First-principles data

We ran r²SCAN+rVV10 on AuLa3GeSe7 in P63 and found that its maximum phonon frequency is 303 1/cm, its highest Γ-point LO phonon wavenumber is 303 1/cm, its phonon band centre is 132 1/cm, its θ_D (from mean phonon frequency) is 252 K, its largest phonon band gap is 54 1/cm and its zero-point energy (ZPE) is 24.5 meV/atom.

We ran r²SCAN+rVV10 on In2ZnSe2S2 in P1 (300 K) and found that its upper cut-off frequency enclosing 50% of the integrated spectral thermal conductivity κ(ω) is 35 1/cm and its upper cut-off frequency enclosing 90% of the integrated spectral thermal conductivity κ(ω) is 63 1/cm.